Calculated properties

compound, space group, system, theory, remark, result
Cu₄Ag₃Pt, "Pmm2, orthorhombic", ε_biax = +0.5% in the (100) plane, PBEsol, -, electronic DOS in a window of about ±0.2 eV centered on the Fermi energy 0.248 states/eV per atom; elastic strain energy 0.205 meV per atom; mean in-plane normal stress in the tension-positive convention 0.709 GPa
MnBiNO, P4/nmm, at 12 GPa, PBEsol, -, electronic DOS in a window of about ±0.2 eV centered on the Fermi energy 0.565 states/eV per atom; near-EF spin polarization -44.72 %; highest spin moment of any atom 0.586 μ_B
FeMnNb, "Imma, orthorhombic", +1% uniaxial strain parallel to [100], r²SCAN, -, cell length a 4.718 Å; unit cell dimension b 4.844 Å; c-axis length 6.678 Å; mass density 8.863 g/cm3; mean nearest-neighbour distance 2.495 Å; shortest Mn–X distance (X in the first shell) 2.359 Å
In₅CuS₄Se₄, "P-42m, tetragonal", -, LDA, -, computed smallest direct gap 0.239 eV
Al₂In₃P₂As₃, "Imm2, orthorhombic", -, PET-MAD-S 1.6+D3(BJ) (machine-learned potential), -, lowest q = 0 optical phonon frequency ν_opt (minus sign if imaginary) 48.23 cm^-1
C₁₀H₃₄N₄Li₂O₂₂P₄, "P-1, triclinic", -, rVV10, doubtful: the cell isn't fully relaxed, E_form -0.98 eV/atom
CoFeZr, "Imma, orthorhombic", -, r²SCAN, -, cell volume per atom 14.4 Å^3/atom
NiUP₂, "P4/nmm, tetragonal", -, rMS-RPBEl, -, electronic DOS in a window of about ±0.2 eV centered on the Fermi energy 1.208 states/eV per atom; near-EF spin polarization 70.24 %; highest spin moment of any atom 1.325 μ_B
rock-salt NbC, "Fm-3m, cubic", -, r²SCAN, -, electronic DOS in a window of about ±0.2 eV centered on the Fermi energy 0.351 states/eV per atom; Fermi-surface average of vF 8.440 10⁵ m/s
Pb₂BaTl₂Te₄, "C2/m, monoclinic", -, PBEsol, -, cell volume per atom 35.7 Å^3/atom
Co₇Ti, "Fm-3m, cubic", -, LDA, -, cell volume per atom 10.4 Å^3/atom
Sn₄InBa, "Immm, orthorhombic", -, MACE-MPA-0 (machine-learned potential), -, E_form -0.31 eV/atom
La2Pt8NiPd, P63/mmc, -, PBEsol, -, longitudinal acoustic velocity (polycrystalline average) 4.398 km/s; transverse sound velocity vt of the polycrystalline aggregate 2.256 km/s; Debye temperature from elastic constants 288.0 K
Mg2Y2O5, P63/mmc, on the lattice of Mg2Sc2O5, HSE06, -, computed smallest direct gap 4.883 eV
PtCo₄Nb, "F-43m, cubic", -, LDA, -, electronic DOS in a window of about ±0.2 eV centered on the Fermi energy 1.674 states/eV per atom; near-EF spin polarization -61.01 %; G_VRH 119.5 GPa; E_Hill 312.7 GPa; c11 431.3 GPa; c12 192.3 GPa
GaSc₅N₆, "C2/m, monoclinic", -, HSE06, -, computed smallest direct gap 2.446 eV; reciprocal of the direction-averaged inverse hole effective mass 0.397 mₑ